Compound & Space group & System & Method & Remark & Result \\
\hline
Y2PdAg & P4/mmm & - & MS1 & doubtful & Fermi velocity averaged over the Fermi surface 5.262 10⁵ m/s \\
Ba$_2$CuO$_3$ & Immm, no. 71 & -0.5% uniaxial strain parallel to [001] & hybrid DFT (HSE06) & - & cell volume per atom 17.0 A^3/atom \\